| Compound | Symmetry | Theory | Energy of formation [eV per atom] |
|---|---|---|---|
| Ca16N8SeF7 | P-1 | HSE06 | -1.92 |
| Ag24TcP7Te32 | P1 | r2SCAN+rVV10 | 0.03 |